* tetragonal YMnC in P4₂/mmc, No. 131: HSE06 (remark: not the ground state) calculated bandgap energy 0.00 eV
* ScSbGa2O6 in R3: revTPSS calculated bandgap energy 2.48 eV
* rhombohedral MgLa₂ZrO₆ in R-3, No. 148, biaxially strained by +1.5% in the (0001) plane, cell otherwise fixed: PBEsol calculated bandgap energy 4.11 eV
* β-Ge3N4 in P63/m: r²SCAN calculated bandgap energy 2.61 eV
* tetragonal CoAl₅ in P4/mmm, No. 123, at the lattice parameters of AgAl₅: HSE06 calculated bandgap energy 0.00 eV
* rhombohedral CdGa₄Bi₄Se in R3m, No. 160, at p = 2 GPa: PBEsol calculated bandgap energy 0.00 eV
* Mg3Sn2ZnO6 in P4mm, at 6 GPa: DD-r2SCANH calculated bandgap energy 2.89 eV
* tetragonal KAgCrO₄ in I-4, No. 82: vdW-DF2 calculated bandgap energy 1.57 eV
* monoclinic RbCuAg₂Se₂ in C2/m, No. 12: GW (G0W0@r2SCAN) calculated bandgap energy 2.55 eV
* rhombohedral Rh₃Zn₂ in R-3m, No. 166: PBEsol+DMFT calculated bandgap energy 0.00 eV
* tetragonal CaLaRh₄Ge₄ in P4/mmm, No. 123: optB86b-vdW+SOC calculated bandgap energy 0.00 eV
* ZrMoSnS6 in P3m1: HSE06 calculated bandgap energy 0.00 eV
* rhombohedral W₆Cu₇ in R-3m, No. 166, under uniaxial strain of +2% in the [1-100] direction: r²SCAN calculated bandgap energy 0.00 eV
* CaZrWO6 in P312: PBEsol (remark: doubtful: two programs disagree under PBEsol) calculated bandgap energy 3.47 eV
* monoclinic CuBSSe in Cc, No. 9, at p = 4 GPa: HSE06 calculated bandgap energy 2.29 eV
* Sc5AlTe4 in I4/m, at 0.5 GPa: HSE06 calculated bandgap energy 0.00 eV
* CH3SiNO in Pnma, +2% biaxial strain in the (001) plane: HSE06+D3 calculated bandgap energy 7.19 eV
* monoclinic BaPbHgO₂Br₂ in Cm, No. 8: evGW@r2SCAN calculated bandgap energy 4.56 eV
* monoclinic AgCd₂GaSe₄ in Cm, No. 8, +1% equibiaxial strain in (010): r2SCANh calculated bandgap energy 0.59 eV; vs measured: unstrained AgCd2GaSe4 (phase not stated): band gap 1.7 eV (293 K, approximate value)
* tetragonal manganese telluride (MnTe) in I-4m2, No. 119: PBEsol+DMFT calculated bandgap energy 2.33 eV; vs measured: MnTe (NiAs type, P63/mmc): optical gap 1.3 eV (approximate value)
* monoclinic Zr₃Pt₂Se₁₀ in C2/m, No. 12: r2SCAN+D3(BJ) calculated bandgap energy 0.56 eV
* FeCo3 in Pmmn: r²SCAN calculated bandgap energy 0.00 eV
* hexagonal V₂CSb in P6₃/mmc, No. 194, at the lattice parameters of Ti₂CSb: OFR2 calculated bandgap energy 0.00 eV
* rhombohedral ordered Sc₀.₅In₀.₅N in R-3m, No. 166: HSE06 calculated bandgap energy 3.06 eV